Simulation summary

1. monoclinic Na₄IrS₄ [C2/m, #12]: HSE06 (remark: not the ground state) lowest zone-centre optic mode frequency (negative when imaginary) -219.8 cm^-1
2. Li3NbO4 [I4/mmm]: RPA@r²SCAN (remark: doubtful: it includes the strain energy of another functional's geometry) ΔEf -2.53 eV atom⁻¹
3. trigonal Hg₄Zn₄Se₇Te [P3m1, #156]: r²SCAN0 theoretical direct gap Eg,dir 0.627 eV
4. rhombohedral Nb₂Os₃Sn₂ [R3m, #160], -2% uniaxial strain along [0001]: r²SCAN strong-absorption edge at α = 10 × 10⁴ cm⁻¹ 1.391 eV, reflectance at 589 nm 55.24 %, 589 nm refractive index 5.773, optical constant k at λ = 589 nm 2.392, 193 nm refractive index 1.553, optical constant k at λ = 193 nm 2.575
5. tetragonal Ag₂Cu₂O₃ [I4₁/amd, #141], at 9 GPa: r²SCAN (remark: doubtful) net magnetic moment μ 0.28 Bohr magnetons per atom
6. tetragonal Hf₂CoIn [P4/mmm, #123], spins alternating (001) planes: r²SCAN-L net magnetic moment μ 0.00 Bohr magnetons per atom
7. trigonal PdNi₂ [P3̄m1, #164], -0.75% biaxial strain in the (0001) plane: rSCAN net magnetic moment μ 0.62 Bohr magnetons per atom
8. monoclinic Mg₂HgC₃N₆ [C2/m, #12]: HSE06 V/N 11.9 Å³ per atom
9. orthorhombic ScBi₃Se₂Te₄ [Imm2, #44]: PET-MAD-S 1.6 (machine-learned potential) V/N 31.3 Å³ per atom
10. tetragonal ZrCoGe₂ [P4/nmm, #129]: HSE06 (remark: doubtful: it includes the strain energy of another functional's geometry) ΔEf -0.47 eV atom⁻¹
11. tetragonal Rh₈Ge [I4/mmm, #139], +1.5% biaxial strain in the (110) plane: r²SCAN+rVV10 theoretical energy gap 0.00 eV
12. monoclinic Cs₆RbKAg₄P₄ [Cm, #8]: PET-OMAD-S (machine-learned potential) (remark: without LO-TO splitting) ω_max(Γ) 291 cm^-1
13. triclinic Cs₂NaLi₂Br₅ [P1, #1], -1.5% uniaxial strain along [100]: PET-OMAD-S+D3(BJ) (machine-learned potential) V/N 29.5 Å³ per atom
14. tetragonal SnGe₄S₂Te₃ [I4mm, #107]: PBEsol ΔEf -0.11 eV atom⁻¹
15. C18H12As4 [P-1]: rVV10 V/N 13.1 Å³ per atom
16. tetragonal Co₄Au₅In [P4/mmm, #123]: HSE06 (remark: doubtful: it relaxed to a cell whose proportions differ from the given one's by over 8%) V/N 16.5 Å³ per atom
17. tetragonal LaRuCrSi₂ [I4̄m2, #119]: PBEsol+SOC average DOS within approximately ±0.2 eV of the Fermi level 0.517 states/eV per atom, largest local spin magnetic moment μ_spin 2.193 Bohr magnetons, maximum absolute m_orb over all atomic sites 0.010 Bohr magnetons
18. tetragonal LiAuAl₂Se₄ [I4̄2m, #121]: r²SCAN (remark: doubtful) direction-averaged hole mass mh (harmonic mean) 0.942 m_e
19. monoclinic BaSiAs₂O₈ [C2/m, #12]: r²SCAN ΔEf -2.18 eV atom⁻¹
20. tetragonal Cs₂RhBr₅ [P4/mmm, #123]: r²SCAN ΔEf -1.40 eV atom⁻¹
21. orthorhombic PbBi₂S₄ [Cmcm, #63]: TPSS (remark: doubtful: it includes the strain energy of another functional's geometry) ΔEf -0.45 eV atom⁻¹
22. KNbO3 [P4mm], +3.6% shear strain between [110] and [001]: r²SCAN strain energy Es 2.897 meV atom⁻¹, tangential stress 2.864 GPa
23. VZrCN [R3m], +1% uniaxial strain along [0001]: PBEsol average DOS within approximately ±0.2 eV of the Fermi level 0.429 states/eV per atom, mean magnitude of the group velocity on the Fermi surface 4.115 10⁵ m/s, strain energy Es 1.315 meV atom⁻¹, longitudinal stress in uniaxial tension (+) or compression (−) 4.082 GPa
24. Co2Pt [Cmcm], spins up-down-up-down: r²SCAN net magnetic moment μ 0.00 Bohr magnetons per atom